Calculated properties

TiRuFeGe (space group F-43m), (110) slab, thickness t = 4.2 Å | r²SCAN+rVV10 (remark: doubtful) | net spin moment 0.38 μ_B/atom